Computed values

crystal	space group	case	functional	remark	result
GaAl3BAs5	R3m, no. 160	R3m atomic arrangement with 14% mixed pairs	HSE06	-	calculated band gap Eg 0.99 eV
LaYAgAl	P4mm	-	PET-OMat-S (machine-learned potential)	-	elastic modulus C44 32.82 GPa; ν_VRH 0.321; vL (polycrystal) 3.754 km/s; transverse wave speed cT in a polycrystalline solid 1.926 km/s; Debye temperature from elastic constants 217.5 K
Ba2UAu2S5	C2/m, no. 12	-	PET-OMat-S+D3(BJ) (machine-learned potential)	-	min. optical phonon freq. at Γ (imag. as negative) 30.94 cm⁻¹
NbMoAl6	P4/mmm	-	r2SCAN	-	bulk modulus B0 143 GPa
YNbS4	I41/a	-	PBEsol	-	average volume per atom 22.0 Å3/atom
Cs4K2SbP	P-6m2, no. 187	-1% axial strain in the [0001] direction	HSE06	-	average volume per atom 46.7 Å3/atom
ScAg2O4	I4_1/a, no. 88	-	PBEsol	doubtful: a missing or small moment may come from starting with too little spin, or none	electronic density of states near the Fermi level (within about 0.4 eV) 0.502 states/eV per atom
VFeIrNi	Pmmm	-1% biaxial strain in the (001) plane	PBEsol+DMFT	-	calculated band gap Eg 0.00 eV
MnRhNiAl	Pmmm, no. 47	-	PBEsol	-	average volume per atom 12.6 Å3/atom
In2SeS	P-3m1, no. 164	-	r²SCAN+D3(BJ)	-	min. optical phonon freq. at Γ (imag. as negative) 19.06 cm⁻¹
Na2OsCl6	R-3, no. 148	(0001)-plane biaxial strain: -1.5%	optPBE-vdW	-	average volume per atom 23.8 Å3/atom
In4Ga2P5As	P3m1	-	PBEsol	doubtful: the gap is so narrow that the bands may be crossed or inverted	calculated band gap Eg 0.10 eV